Calculated properties

Al₂ScInN₄ [P3m1, No. 156], same cell size and shape as InGaAl₂N₄
functional: DFT-PBE
electron band mass: 0.32 m₀

BiSnSbTe₄, nanosheet
functional: DFT (LDA)
electron band mass: 0.10 m₀

In₃ScO₆ [R3, No. 146]
functional: WC
electron band mass: 0.25 m₀

MoSSe [P63mc], +1.6% uniaxial strain along [1-100], other dimensions held
functional: PBE+D3(BJ)
remark: doubtful
electron band mass: 0.59 m₀

AgLiP₂S₆ [C2, No. 5], under biaxial strain of -0.5% in the (010) plane
functional: GLLB-SC
electron band mass: 1.92 m₀

zinc-blende copper(I) bromide, under biaxial strain of -1% in the (111) plane
functional: DFT-r2SCAN
electron band mass: 0.19 m₀
experimental value: unstrained CuBr (cubic (Td), F-43m): electron mass = 0.25 m_e (single crystal)

monoclinic HfO2 [P21/c]
functional: DFT-PBEsol
electron band mass: 1.42 m₀

Al₄P₃As [P-4m2, No. 115]
functional: mBJ
electron band mass: 0.35 m₀

TlCsAs₂F₁₂ [P-1, No. 2], under biaxial strain of -2.4% in the (001) plane
functional: DFT-PBEsol
electron band mass: 1.11 m₀

Ge₃Sn₃N₈ [P-6, No. 174]
functional: DFT-PBEsol
electron band mass: 0.15 m₀

Al₃GaCdMgO₈ [R3m, No. 160]
functional: DFT-PBEsol
electron band mass: 0.31 m₀

InB₂N₃ [Cm, No. 8]
functional: DFT-PBE
electron band mass: 0.54 m₀

WZrO₅ [Amm2, No. 38]
functional: DFT-r2SCAN
remark: doubtful
electron band mass: 0.31 m₀

GeSiC₂ [P-6m2, No. 187], +1% [0001] uniaxial strain
functional: PBEsol+D3(BJ)-ATM
electron band mass: 0.36 m₀

W₄Se₇Te [Cm, No. 8], -0.8% [010] uniaxial strain
functional: PBE+D3(BJ)
remark: doubtful
electron band mass: 0.44 m₀

cuprous aluminum tetrachloride (CuAlCl₄) [P2/m, No. 10]
functional: DFT-r2SCAN
electron band mass: 0.49 m₀